Computed values

CaPt₂AuO₆ (calcium platinum gold oxide) (C2/m, No. 12), N-on-O substitution (NO) (3-fold site), substitution level 1/18 by SevenNet-0 (machine-learned potential) => substitution energy 3.01 eV